Ba4Fe3O10 (space group Cmce) was studied in r²SCAN+U, where its per-atom electron population of the occupied Ba(5p) states equals 5.9, its mean energy of the filled barium 5p states measured from the valence band edge equals -11.26 eV, its per-atom electron population of the occupied Fe(3d) states equals 5.7, its mean energy of the filled iron 3d states measured from the valence band edge equals -5.28 eV, its per-atom electron population of the occupied O(2p) states equals 5.1 and its mean energy of the filled oxygen 2p states measured from the valence band edge equals -2.64 eV.
Within r²SCAN, wadeite-type ZrRb2Si3O9 is found to have a per-atom electron population of the occupied O(2p) states of 5.1 and a mean energy of the filled oxygen 2p states measured from the valence band edge of -2.31 eV.
Within r²SCAN, Zn4PdY (space group F-43m) is found to have a per-atom electron population of the occupied Y(4d) states of 2.8, a DOS-weighted average of E − E_F over occupied Y 4d states of -3.16 eV, a per-atom electron population of the occupied Pd(4d) states of 9.4, a DOS-weighted average of E − E_F over occupied Pd 4d states of -3.50 eV, a per-atom electron population of the occupied Zn(3d) states of 10 and a DOS-weighted average of E − E_F over occupied Zn 3d states of -8.25 eV.
RhMn2Ge (space group F-43m) was studied in r²SCAN, where its per-atom electron population of the occupied Ge(4p) states equals 3.3 and its DOS-weighted average of E − E_F over occupied Ge 4p states equals -4.30 eV.
Within r²SCAN+U, Ca3Co3As4O16 (space group P2_1/c) is found to have a per-atom electron population of the occupied Co(3d) states of 7.2, a mean energy of the filled cobalt 3d states measured from the valence band edge of -2.57 eV, a per-atom electron population of the occupied As(4s) states of 0.5, a mean energy of the filled arsenic 4s states measured from the valence band edge of -8.78 eV, a per-atom electron population of the occupied As(4p) states of 1.2 and a mean energy of the filled arsenic 4p states measured from the valence band edge of -5.12 eV.
AlZnPtNi (space group F-43m) was studied in r²SCAN, where its per-atom electron population of the occupied Al(3p) states equals 2.7 and its DOS-weighted average of E − E_F over occupied Al 3p states equals -4.56 eV.
MnC6H2O4N2·2H2O (space group P-1) was studied in r²SCAN+rVV10, where its per-atom electron population of the occupied N(2p) states equals 3.3, its mean energy of the filled nitrogen 2p states measured from the valence band edge equals -5.95 eV, its per-atom electron population of the occupied H(1s) states equals 0.4 and its mean energy of the filled hydrogen 1s states measured from the valence band edge equals -8.26 eV.
Within r²SCAN, Zn9Pt2Sc3 (space group Immm) is found to have a per-atom electron population of the occupied Sc(3d) states of 2.1, a DOS-weighted average of E − E_F over occupied Sc 3d states of -1.85 eV, a per-atom electron population of the occupied Pt(5d) states of 9.2, a DOS-weighted average of E − E_F over occupied Pt 5d states of -3.57 eV, a per-atom electron population of the occupied Zn(3d) states of 10 and a DOS-weighted average of E − E_F over occupied Zn 3d states of -7.56 eV.
PtPd5Mn2 (space group Pbam) was studied in r²SCAN, where its per-atom electron population of the occupied Mn(3d) states equals 5.4, its DOS-weighted average of E − E_F over occupied Mn 3d states equals -2.88 eV, its per-atom electron population of the occupied Pd(4d) states equals 9.3, its DOS-weighted average of E − E_F over occupied Pd 4d states equals -2.76 eV, its per-atom electron population of the occupied Pt(5d) states equals 9.1 and its DOS-weighted average of E − E_F over occupied Pt 5d states equals -3.03 eV.
Rb2NbOCl5 (space group I4mm) was studied in r²SCAN+rVV10, where its per-atom electron population of the occupied Rb(4p) states equals 6.0, its mean energy of the filled rubidium 4p states measured from the valence band edge equals -8.83 eV, its per-atom electron population of the occupied Nb(4d) states equals 2.9, its mean energy of the filled niobium 4d states measured from the valence band edge equals -3.28 eV, its per-atom electron population of the occupied O(2p) states equals 4.6 and its mean energy of the filled oxygen 2p states measured from the valence band edge equals -2.59 eV.
Within r²SCAN, CuNi6Fe (space group P-6m2) is found to have a per-atom electron population of the occupied Fe(3d) states of 6.6, a DOS-weighted average of E − E_F over occupied Fe 3d states of -3.60 eV, a per-atom electron population of the occupied Ni(3d) states of 8.8, a DOS-weighted average of E − E_F over occupied Ni 3d states of -2.27 eV, a per-atom electron population of the occupied Cu(3d) states of 9.7 and a DOS-weighted average of E − E_F over occupied Cu 3d states of -3.02 eV.
Ga2ScY (space group Amm2) was studied in r²SCAN, where its per-atom electron population of the occupied Y(4d) states equals 2.0, its DOS-weighted average of E − E_F over occupied Y 4d states equals -1.76 eV, its per-atom electron population of the occupied Sc(3d) states equals 1.6, its DOS-weighted average of E − E_F over occupied Sc 3d states equals -1.23 eV, its per-atom electron population of the occupied Ga(4s) states equals 1.1 and its DOS-weighted average of E − E_F over occupied Ga 4s states equals -6.31 eV.
Within r²SCAN, CuLaSrSi3 (space group Fmmm) is found to have a per-atom electron population of the occupied La(5d) states of 2.3, a DOS-weighted average of E − E_F over occupied La 5d states of -2.14 eV, a per-atom electron population of the occupied La(4f) states of 0.1, a DOS-weighted average of E − E_F over occupied La 4f states of -2.04 eV, a per-atom electron population of the occupied Cu(3d) states of 9.7 and a DOS-weighted average of E − E_F over occupied Cu 3d states of -3.54 eV.
Ru2Rh3 (space group C2/m) was studied in r²SCAN, where its per-atom electron population of the occupied Ru(4d) states equals 7.1, its DOS-weighted average of E − E_F over occupied Ru 4d states equals -3.10 eV, its per-atom electron population of the occupied Rh(4d) states equals 8.1 and its DOS-weighted average of E − E_F over occupied Rh 4d states equals -3.28 eV.
VRh2Te6 (space group C2/m) was studied in r²SCAN+rVV10, where its per-atom electron population of the occupied Te(5p) states equals 4.1 and its DOS-weighted average of E − E_F over occupied Te 5p states equals -3.11 eV.
Within r²SCAN, Sn3Ti5 (space group P6_3/mcm) is found to have a per-atom electron population of the occupied Ti(3d) states of 3.0, a DOS-weighted average of E − E_F over occupied Ti 3d states of -1.40 eV, a per-atom electron population of the occupied Sn(5s) states of 1.4, a DOS-weighted average of E − E_F over occupied Sn 5s states of -8.12 eV, a per-atom electron population of the occupied Sn(5p) states of 3.2 and a DOS-weighted average of E − E_F over occupied Sn 5p states of -3.00 eV.
HP-SnAgEr was studied in r²SCAN, where its per-atom electron population of the occupied Er(5d) states equals 2.1, its DOS-weighted average of E − E_F over occupied Er 5d states equals -2.45 eV, its per-atom electron population of the occupied Ag(4d) states equals 9.8, its DOS-weighted average of E − E_F over occupied Ag 4d states equals -5.30 eV, its per-atom electron population of the occupied Sn(5s) states equals 1.4 and its DOS-weighted average of E − E_F over occupied Sn 5s states equals -8.02 eV.
Ag5In2Cl12 (space group C2/m) was studied in r²SCAN+rVV10, where its per-atom electron population of the occupied Ag(4d) states equals 9.8, its DOS-weighted average of E − E_F over occupied Ag 4d states equals -2.64 eV, its per-atom electron population of the occupied In(5s) states equals 0.8, its DOS-weighted average of E − E_F over occupied In 5s states equals -7.78 eV, its per-atom electron population of the occupied In(5p) states equals 1.4 and its per-atom electron population of the occupied Cl(3p) states equals 5.5.
VZrSr2O6 (space group P-1) was studied in r²SCAN+U, where its per-atom electron population of the occupied Zr(4d) states equals 1.9, its mean energy of the filled zirconium 4d states measured from the valence band edge equals -4.27 eV, its per-atom electron population of the occupied V(3d) states equals 2.9, its mean energy of the filled vanadium 3d states measured from the valence band edge equals -3.60 eV, its per-atom electron population of the occupied O(2p) states equals 5.1 and its mean energy of the filled oxygen 2p states measured from the valence band edge equals -3.29 eV.
In2Mg2RbCl7 (space group C2/m) was studied in r²SCAN+rVV10, where its per-atom electron population of the occupied Rb(4p) states equals 6.0, its mean energy of the filled rubidium 4p states measured from the valence band edge equals -9.56 eV, its per-atom electron population of the occupied In(5s) states equals 1.9, its mean energy of the filled indium 5s states measured from the valence band edge equals -1.79 eV, its per-atom electron population of the occupied In(5p) states equals 0.7 and its per-atom electron population of the occupied Cl(3p) states equals 5.7.
CsTlMoCl6 (space group P312) was studied in r²SCAN+U+rVV10, where its per-atom electron population of the occupied Cl(3p) states equals 5.4 and its mean energy of the filled chlorine 3p states measured from the valence band edge equals -2.40 eV.
Within r²SCAN, KCs2BO3 (space group C2) is found to have a per-atom electron population of the occupied Cs(5p) states of 5.9, a mean energy of the filled cesium 5p states measured from the valence band edge of -8.22 eV, a per-atom electron population of the occupied K(3p) states of 5.9, a mean energy of the filled potassium 3p states measured from the valence band edge of -13.08 eV, a per-atom electron population of the occupied B(2p) states of 1.1 and a mean energy of the filled boron 2p states measured from the valence band edge of -3.55 eV.
InSc2KS4 (space group P-6m2) was studied in r²SCAN, where its per-atom electron population of the occupied S(3p) states equals 4.9 and its mean energy of the filled sulfur 3p states measured from the valence band edge equals -2.67 eV.
YCe2K3S6 (space group C2/m) was studied in r²SCAN+rVV10, where its per-atom electron population of the occupied S(3p) states equals 4.9 and its mean energy of the filled sulfur 3p states measured from the valence band edge equals -3.17 eV.
Within r²SCAN+rVV10, BaAg2SnAs (space group I4mm) is found to have a per-atom electron population of the occupied Sn(5p) states of 3.3, a DOS-weighted average of E − E_F over occupied Sn 5p states of -2.62 eV, a per-atom electron population of the occupied As(4s) states of 1.8, a DOS-weighted average of E − E_F over occupied As 4s states of -11.00 eV, a per-atom electron population of the occupied As(4p) states of 4.2 and a DOS-weighted average of E − E_F over occupied As 4p states of -3.00 eV.
Al2SiSe (space group I-42d) was studied in r²SCAN, where its per-atom electron population of the occupied Al(3p) states equals 1.7, its per-atom electron population of the occupied Si(3p) states equals 3.3, its mean energy of the filled silicon 3p states measured from the valence band edge equals -1.71 eV, its per-atom electron population of the occupied Se(4p) states equals 4.5 and its mean energy of the filled selenium 4p states measured from the valence band edge equals -3.90 eV.
Within r²SCAN+rVV10, Pu3BiK4S8 (space group R-3m) is found to have a per-atom electron population of the occupied Pu(5f) states of 5.3, a mean energy of the filled plutonium 5f states measured from the valence band edge of -0.60 eV, a per-atom electron population of the occupied S(3p) states of 4.8 and a mean energy of the filled sulfur 3p states measured from the valence band edge of -2.81 eV.
Sn3InCo (space group C2/m) was studied in r²SCAN, where its per-atom electron population of the occupied Sn(5s) states equals 1.5, its DOS-weighted average of E − E_F over occupied Sn 5s states equals -6.82 eV, its per-atom electron population of the occupied Sn(5p) states equals 2.5 and its DOS-weighted average of E − E_F over occupied Sn 5p states equals -3.23 eV.
Within r²SCAN, GaRuSc2C (space group P4/mmm) is found to have a per-atom electron population of the occupied Sc(3d) states of 1.8, a DOS-weighted average of E − E_F over occupied Sc 3d states of -2.60 eV, a per-atom electron population of the occupied Ru(4d) states of 7.0, a DOS-weighted average of E − E_F over occupied Ru 4d states of -2.87 eV, a per-atom electron population of the occupied Ga(4s) states of 1.3 and a DOS-weighted average of E − E_F over occupied Ga 4s states of -6.78 eV.
Within r²SCAN, Ga2Ta4N (space group Pbam) is found to have a per-atom electron population of the occupied Ta(5d) states of 3.8, a DOS-weighted average of E − E_F over occupied Ta 5d states of -2.55 eV, a per-atom electron population of the occupied Ga(4s) states of 1.1, a DOS-weighted average of E − E_F over occupied Ga 4s states of -7.02 eV, a per-atom electron population of the occupied Ga(4p) states of 2.3 and a DOS-weighted average of E − E_F over occupied Ga 4p states of -3.27 eV.
Within r²SCAN+rVV10, C14H12N2O4 (space group P-1) is found to have a per-atom electron population of the occupied C(2p) states of 2.7, a mean energy of the filled carbon 2p states measured from the valence band edge of -4.61 eV, a per-atom electron population of the occupied H(1s) states of 0.7, a mean energy of the filled hydrogen 1s states measured from the valence band edge of -5.63 eV, a per-atom electron population of the occupied O(2p) states of 4.7 and a mean energy of the filled oxygen 2p states measured from the valence band edge of -3.14 eV.
Rh6Sn3B2Bi2 (space group P-62m) was studied in r²SCAN, where its per-atom electron population of the occupied Rh(4d) states equals 8.3, its DOS-weighted average of E − E_F over occupied Rh 4d states equals -3.13 eV, its per-atom electron population of the occupied Sn(5s) states equals 1.4, its DOS-weighted average of E − E_F over occupied Sn 5s states equals -8.09 eV, its per-atom electron population of the occupied Sn(5p) states equals 2.4 and its DOS-weighted average of E − E_F over occupied Sn 5p states equals -4.14 eV.